[GGA-PBEsol] PtNi2Cu5 [Pbam], Ag substituting for Ni, 1 in 8: substitutional energy = 0.35 eV
[HSE] KAuC2 [P4/mmm, #123], (110) face, 14.9 Å thick film: calculated E_gap = 2.81 eV
[HSE] TiRh8 [I4/mmm, #139], (110) face, 11.4 Å thick film: calculated E_gap = 0.00 eV
[r²SCAN] chalcostibite CuSbS2, As_Cu defect, substitution level 1/8: substitutional energy = 2.78 eV
[r2SCAN+D3(BJ)-ATM] K2NiF4-type Sr2TiO4, Y_Sr defect, substitution level 1/10 (remark: doubtful): total spin magnetic moment of the cell = 0.111 μB, highest spin magnetic moment among all atomic sites = 0.018 μB
[r²SCAN] gahnite (ZnAl2O4), Ni_Al defect, substitution level 1/16: total spin magnetic moment of the cell = 1 μB, highest spin magnetic moment among all atomic sites = 0.957 μB
[Stillinger-Weber (force field)] Cd6S2Se3Te [P31m]: volume = 27.6 Å3/atom
[GGA-PBEsol] CdSiSb2 [I-42d, #122]: volume = 29.7 Å3/atom
[MS2] Ta2WB6 [R-3m]: volume = 9.0 Å3/atom
[PET-OMat-S (machine-learned potential)] CrIrAl2 [Fm-3m, #225]: ΔHf = -0.55 eV atom⁻¹
[HSE] SrGa3Al4 [P4/mmm, #123], Sn_Al defect, substitution level 1/16 (remark: doubtful): substitutional energy = 0.56 eV
[PET-OMAD-S (machine-learned potential)] Ca2Pd6Ge3 [P-62m], (10-10) surface, 12.6 Å film: γ_surf = 1.03 J/m^2
[N12-SX] NiS6F2 [P-1, #2]: calculated E_gap = 2.71 eV
[GGA-PBEsol] Cs2BaCdHgS4 [Cm, #8]: isotropic shear modulus μ (Hill approximation) = 12.76 GPa, E_Hill = 32.18 GPa, maximum zone-centre phonon frequency ω_max of the modelled cell = 281.3 cm^-1, mixing energy relative to Cs2BaCd2S4 and Cs2BaHg2S4 in the C2/m structure = -0.439 meV atom⁻¹, VRH Poisson's ratio = 0.261, speed of sound (longitudinal, polycrystalline) = 2.809 km s⁻¹
[PET-OMAD-S (machine-learned potential)] Ca2Ag [Pnma, #62] (remark: without LO-TO splitting): highest phonon wavenumber at q = 0 (without LO–TO splitting) = 166 cm^-1
[SCAN] FeTlO3 [R-3, #148] (remark: not the ground state; doubtful: it includes the strain energy of another functional's geometry): ΔHf = -1.19 eV atom⁻¹